Computed values

Zr$_{2}$Hf$_{4}$Se$_{11}$S, 2D slab
functional: r2SCAN
remark: doubtful: it includes the strain energy of another functional's geometry
formation energy: -1.57 eV atom⁻¹